Ti→Ru substitution at the coincident-site-lattice interface of C54 TiSi2(001) and two-layer graphene, 1 solute per 0.59 nm² of interface area, 1:4 surface unit-cell matching, 0.1° relative rotation, graphene strains -2.8% and -3.4%, a ≤ b ≤ c axis order by rev-vdW-DF2 (remark: the same calculation in r2SCAN missed its lab check; an idealized interface, with no sites tried inside the graphene; the fracture surfaces are metastable) → Rice-Wang change in the work of separation per solute atom (negative if embrittling) (solute on the TiSi2 fracture surface) -0.21 eV
interstitial F atom at the coincidence interface formed by the RuAl(110) and Ti(0001) surfaces, solute coverage 1 atom per 1.26 nm², 10:18 coincidence cell, 5.3° rotation, Ti strained -2.2% and -4.2% by PBEsol (remark: the same calculation in r2SCAN missed its lab check; an idealized interface, with no sites tried inside the Ti; a lower, rearranged form isn't counted; the conductor would break within itself first) → Rice-Wang change in the work of separation per solute atom (negative if embrittling) (solute on the RuAl fracture surface) -0.30 eV
Li segregated at the Σ9 (114)[1-10] symmetric tilt grain boundary in bcc Mo, 0.84 nm² per solute atom by RPBE (remark: only its sign in r2SCAN was checked against measurements) → Rice-Wang change in the work of separation per solute atom (negative if embrittling) (solute at its most stable site on either fracture surface) -1.33 eV
Nb at the Σ5 (001) twist grain boundary in fcc Rh, one solute atom per 0.72 nm² by r²SCAN (remark: only its sign was checked against measurements) → Rice-Wang change in the work of separation per solute atom (negative if embrittling) (solute at its most stable site on either fracture surface) -0.23 eV, change in the work of separation per area (solute at its most stable site on either fracture surface) -0.05 J/m²
interfacial B interstitial in the coincidence cell of tetragonal WSi2(110) on Ta-terminated WC-type TaN(0001), solute coverage 1 atom per 0.71 nm², 4:9 coincidence cell, 0.2° rotation, TaN strained 3.1% and 2.3% by r²SCAN (remark: this method missed its lab check; an idealized interface, with no sites tried inside the TaN; the host has moments that may be an artifact; the conductor would break within itself first) → Rice-Wang change in the work of separation per solute atom (negative if embrittling) (solute on the WSi2 fracture surface) -0.02 eV, change in the work of separation per area (solute on the WSi2 fracture surface) 0.00 J/m²
Al-site Zn at the [1-10] symmetric tilt Σ3 (111) grain boundary in CsCl-type RuAl, 0.62 nm² per solute atom by r²SCAN (remark: not checked against measurements; the fracture surfaces are metastable) → Rice-Wang change in the work of separation per solute atom (negative if embrittling) (solute at its most stable site on either fracture surface) -0.26 eV, change in the work of separation per area (solute at its most stable site on either fracture surface) -0.07 J/m², free-surface segregation energy from a substitutional site in bulk RuAl (negative if bound) (solute at its most stable site on either fracture surface) -0.96 eV
Ni at the Rh(111)/TaN(0001) coincidence interface with Ta-terminated WC-type TaN, solute coverage 1 atom per 1.00 nm², 16:13 coincidence cell, 13.9° rotation, TaN strained 1.5% and 1.5% by r²SCAN (remark: this method missed its lab check; an idealized interface, with no sites tried inside the TaN; the host has moments that may be an artifact; the conductor would break within itself first) → Rice-Wang change in the work of separation per solute atom (negative if embrittling) (solute on the TaN fracture surface) -0.30 eV, change in the work of separation per area (solute on the TaN fracture surface) -0.05 J/m²
Re at the Cu(111)/TaN(0001) coincidence interface with N-terminated WC-type TaN, solute coverage 1 atom per 0.66 nm², 4:3 coincidence cell, 30° rotation, TaN strained -0.6% and -0.6% by PBEsol (remark: the same calculation in r2SCAN missed its lab check; an idealized interface, with no sites tried inside the TaN; the fracture surfaces are metastable) → Rice-Wang change in the work of separation per solute atom (negative if embrittling) (solute on the Cu fracture surface) 1.12 eV
Ta at the coincidence interface of Cu(111) with C-terminated 3C-SiC(-1-1-1), one solute atom per 0.72 nm², matched at 13:9 surface cells, rotated by 13.9°, SiC strained by -1.4% and -1.4% by r²SCAN (remark: this method missed its lab check; an idealized interface, with no sites tried inside the SiC; includes a transfer of charge that parted faces wouldn't have) → Rice-Wang change in the work of separation per solute atom (negative if embrittling) (solute on the SiC fracture surface) -0.78 eV, change in the work of separation per area (solute on the SiC fracture surface) -0.17 J/m²
silicon at the coincidence-site-lattice interface between ruthenium (0001) and titanium (0001), solute coverage 1 atom per 1.01 nm², 16:13 coincidence cell, 13.9° rotation, Ti strained 2.2% and 2.2% by RPBE (remark: the same calculation in r2SCAN missed its lab check; an idealized interface, with no sites tried inside the Ti; a lower structure may exist; the conductor would break within itself first) → Rice-Wang change in the work of separation per solute atom (negative if embrittling) (solute on the Ti fracture surface) 0.65 eV
Y segregated at the Σ5 (310)[001] symmetric tilt grain boundary in fcc Cu, 0.81 nm² per solute atom by RPBE (remark: only its sign in r2SCAN was checked against measurements) → Rice-Wang change in the work of separation per solute atom (negative if embrittling) (solute at its most stable site on either fracture surface) 0.64 eV
N at the coincidence interface of Cu(111) with Al-terminated wurtzite AlN(0001), one solute atom per 0.72 nm², matched at 13:9 surface cells, rotated by 13.9°, AlN strained by -2.2% and -2.2% by r²SCAN (remark: this method missed its lab check; an idealized interface, with no sites tried inside the AlN; the conductor would break within itself first; includes a transfer of charge that parted faces wouldn't have) → Rice-Wang change in the work of separation per solute atom (negative if embrittling) (solute on the AlN fracture surface) -2.10 eV, change in the work of separation per area (solute on the AlN fracture surface) -0.47 J/m²
Ru at the Ir(111)/3C-SiC(111) coincidence interface with Si-terminated SiC, solute coverage 1 atom per 0.77 nm², 4:3 coincidence cell, 30° rotation, SiC strained 1.9% and 1.9% by r²SCAN (remark: this method missed its lab check; an idealized interface, with no sites tried inside the SiC; the conductor would break within itself first; includes a transfer of charge that parted faces wouldn't have) → Rice-Wang change in the work of separation per solute atom (negative if embrittling) (solute on the SiC fracture surface) 0.39 eV, change in the work of separation per area (solute on the SiC fracture surface) 0.08 J/m²
titanium replacing Hf at the (011) twin boundary in monoclinic HfO2, defect charge 0, 1 atom per 1.13 nm² of GB plane by r²SCAN (remark: not checked against measurements; the cut leaves faces that lie above the crystal's plain ones) → Rice-Wang change in the work of separation per solute atom (negative if embrittling) (solute at its most stable site on either fracture surface) -0.44 eV, change in the work of separation per area (solute at its most stable site on either fracture surface) -0.06 J/m², free-surface segregation energy from a substitutional site in bulk HfO2 (negative if bound) (solute at its most stable site on either fracture surface) -0.86 eV
Zr at the Mo(110)/bcc Ta(110) coincidence interface, solute coverage 1 atom per 0.63 nm², 9:8 coincidence cell, 19.5° rotation, Ta strained 1.1% and 1.1% by r²SCAN (remark: this method missed its lab check; an idealized interface, with no sites tried inside the Ta; an atom of the conductor has entered the other material) → Rice-Wang change in the work of separation per solute atom (negative if embrittling) (solute on the Ta fracture surface) 0.41 eV, change in the work of separation per area (solute on the Ta fracture surface) 0.10 J/m²
Mo_Ni substitutional defect at the Σ11 (113) symmetric [1-10]-tilt grain boundary in fluorite NiSi2, 0.72 nm² per solute atom by RPBE (remark: not checked against measurements; the cut leaves faces that lie above the crystal's plain ones) → Rice-Wang change in the work of separation per solute atom (negative if embrittling) (solute at its most stable site on either fracture surface) 0.53 eV
sulfur at the [1-10] tilt Σ11 (113) symmetric coincidence-site-lattice grain boundary in FCC Ag, 0.70 nm² per solute atom by PBEsol (remark: only its sign in r2SCAN was checked against measurements) → Rice-Wang change in the work of separation per solute atom (negative if embrittling) (solute left where the cleavage finds it) -1.01 eV
W substituting for Al at the coincidence interface of Al-terminated θ-CuAl2(001) with Ti(0001), solute coverage 1 atom per 1.08 nm², 3:15 coincidence cell, 15° rotation, Ti strained 0.1% and -3.6% by PBEsol (remark: the same calculation in r2SCAN missed its lab check; an idealized interface, with no sites tried inside the Ti; the partner has distorted; the interface was relaxed in a higher electronic state; the conductor would break within itself first; the fracture surfaces are metastable) → Rice-Wang change in the work of separation per solute atom (negative if embrittling) (solute on the Ti fracture surface) 2.55 eV
Ca at the coincidence interface of Cu(111) with Ru(0001), one solute atom per 0.72 nm², matched at 13:12 surface cells, rotated by 16.1°, Ru strained by -2.7% and -2.7% by r²SCAN (remark: this method missed its lab check; an idealized interface, with no sites tried inside the Ru; the conductor would break within itself first) → Rice-Wang change in the work of separation per solute atom (negative if embrittling) (solute on the Cu fracture surface) -1.89 eV, change in the work of separation per area (solute on the Cu fracture surface) -0.42 J/m²
Mo substituting for Al at the coincidence interface of RuAl(110) with O-terminated α-quartz SiO2(0001), one solute atom per 1.26 nm², matched at 10:6 surface cells, rotated by 0°, SiO2 strained by 1.1% and -1% by r²SCAN (remark: this method missed its lab check; an idealized interface, with no sites tried inside the SiO2; the partner has distorted; may not be fully relaxed; the host has moments that may be an artifact; the interface was relaxed in a higher electronic state; the conductor would break within itself first; the fracture surfaces are metastable; the bare oxygen-rich face may have a lower form) → Rice-Wang change in the work of separation per solute atom (negative if embrittling) (solute on the RuAl fracture surface) 0.02 eV, change in the work of separation per area (solute on the RuAl fracture surface) 0.00 J/m²
substitutional Co on Ni sites at the NiAl(110)/O-terminated α-quartz SiO2(0001) coincidence interface, solute coverage 1 atom per 1.74 nm², 15:8 coincidence cell, 30° rotation, SiO2 strained 2.9% and 0.8% by PBEsol (remark: the same calculation in r2SCAN missed its lab check; an idealized interface, with no sites tried inside the SiO2; the partner has distorted; the conductor would break within itself first; the fracture surfaces are metastable; the bare oxygen-rich face may have a lower form) → Rice-Wang change in the work of separation per solute atom (negative if embrittling) (solute on the NiAl fracture surface) -0.13 eV
P substituting for Ti at the coincidence interface of C54 TiSi2(001) with Ru(0001), one solute atom per 0.79 nm², matched at 1:3 surface cells, rotated by 29.9°, Ru strained by 2% and 1.4%, with a the shortest axis and c the longest by PBEsol (remark: the same calculation in r2SCAN missed its lab check; an idealized interface, with no sites tried inside the Ru; the conductor would break within itself first) → Rice-Wang change in the work of separation per solute atom (negative if embrittling) (solute on the Ru fracture surface) -2.89 eV
W solute at the Ir(111)∥bcc-Ta(110) CSL interface, solute coverage 1 atom per 0.77 nm², 6:5 coincidence cell, 19.5° rotation, Ta strained 0.8% and -1.3% by r²SCAN (remark: this method missed its lab check; an idealized interface, with no sites tried inside the Ta; the conductor would break within itself first) → Rice-Wang change in the work of separation per solute atom (negative if embrittling) (solute on the Ir fracture surface) -0.54 eV, change in the work of separation per area (solute on the Ir fracture surface) -0.11 J/m²
Ni at the Σ3 symmetric tilt boundary with (112) boundary plane and [1-10] tilt axis in fcc Al, 0.78 nm² per solute atom by PBEsol (remark: only its sign in r2SCAN was checked against measurements; may depend on the cell's size) → Rice-Wang change in the work of separation per solute atom (negative if embrittling) (solute at its most stable site on either fracture surface) 0.60 eV
P_Ti at the (101) twin boundary in C54 TiSi2, one solute atom per 0.80 nm², Miller indices for the setting with short a, intermediate b and long c by RPBE (remark: not checked against measurements) → Rice-Wang change in the work of separation per solute atom (negative if embrittling) (solute at its most stable site on either fracture surface) -2.79 eV
H at the coincidence interface of Cu(111) with W(110), one solute atom per 1.11 nm², matched at 10:8 surface cells, rotated by 5.3°, W strained by -0.3% and -2.3% by RPBE (remark: the same calculation in r2SCAN missed its lab check; an idealized interface, with no sites tried inside the W; the conductor would break within itself first) → Rice-Wang change in the work of separation per solute atom (negative if embrittling) (solute on the W fracture surface) -0.80 eV
P in place of Si at the MoSi2(110) (tetragonal) / TaN(0001) (WC-type, Ta-terminated) coincidence interface, solute coverage 1 atom per 0.71 nm², 4:9 coincidence cell, 0.1° rotation, TaN strained 2.8% and 2.5% by r²SCAN (remark: this method missed its lab check; an idealized interface, with no sites tried inside the TaN; the host has moments that may be an artifact; the conductor would break within itself first) → Rice-Wang change in the work of separation per solute atom (negative if embrittling) (solute on the TaN fracture surface) -1.56 eV, change in the work of separation per area (solute on the TaN fracture surface) -0.35 J/m²
F at the (10-13)[1-210] symmetric tilt grain boundary in hcp Ru, one solute atom per 0.67 nm² by PBEsol (remark: only its sign in r2SCAN was checked against measurements) → Rice-Wang change in the work of separation per solute atom (negative if embrittling) (solute left where the cleavage finds it) -3.22 eV
Ag at the Rh(111)/α-Al2O3(0001) coincidence interface with Al-terminated α-Al2O3, solute coverage 1 atom per 0.75 nm², 3:1 coincidence cell, 30° rotation, Al2O3 strained -2.2% and -2.2% by r²SCAN (remark: this method missed its lab check; an idealized interface, with no sites tried inside the Al2O3; the cell's two interfaces act on each other across the thin layer; the host has moments that may be an artifact) → Rice-Wang change in the work of separation per solute atom (negative if embrittling) (solute on the Rh fracture surface) -0.72 eV, change in the work of separation per area (solute on the Rh fracture surface) -0.15 J/m²
B solute at the bcc W Σ5 (001) twist grain boundary, 1.00 nm² per solute atom by r²SCAN (remark: only its sign was checked against measurements) → Rice-Wang change in the work of separation per solute atom (negative if embrittling) (solute at its most stable site on either fracture surface) 0.36 eV, change in the work of separation per area (solute at its most stable site on either fracture surface) 0.06 J/m²
B at the coincidence interface of Ru(0001) with β-Si3N4(0001), solute coverage 1 atom per 1.58 nm², 25:3 coincidence cell, 30° rotation, Si3N4 strained 2.6% and 2.6% by RPBE (remark: the same calculation in r2SCAN missed its lab check; an idealized interface, with no sites tried inside the Si3N4; a lower, rearranged form isn't counted; the fracture surfaces are metastable; includes a transfer of charge that parted faces wouldn't have) → Rice-Wang change in the work of separation per solute atom (negative if embrittling) (solute on the Si3N4 fracture surface) 0.60 eV
P at the Mo(110)/TaN(0001) coincidence interface with N-terminated WC-type TaN, solute coverage 1 atom per 1.05 nm², 15:14 coincidence cell, 0.4° rotation, TaN strained 1.4% and -0.7% by r²SCAN (remark: this method missed its lab check; an idealized interface, with no sites tried inside the TaN; the fracture surfaces are metastable) → Rice-Wang change in the work of separation per solute atom (negative if embrittling) (solute on the Mo fracture surface) -1.91 eV, change in the work of separation per area (solute on the Mo fracture surface) -0.29 J/m²